DFT results

formula & space group & method & result \\
\hline
defect chalcopyrite CdIn₂Te₄ & I4̄ & r²SCAN + spin-orbit coupling & σ/τ at zero doping and T = 600 K 5.9e-05 ×10¹⁸ per Ω m s; σ/τ at zero doping and T = 900 K 0.0041 ×10¹⁸ per Ω m s \\
BaZnP₂O₇ & P1̄ & DFT (r2SCAN) & pressure coefficient of the highest-frequency mode 3.8 cm-1/GPa; mode Grüneisen parameter γ of the highest optical phonon 0.17; lowest Grüneisen parameter among modes from 50 cm-1 upward 0.0; bulk modulus 55 GPa \\